Nb3MoCN2 (space group No. 71)
functional: hybrid DFT (HSE06)
remark: doubtful: it includes the strain energy of another functional's geometry
formation energy per atom: -0.82 eV per atom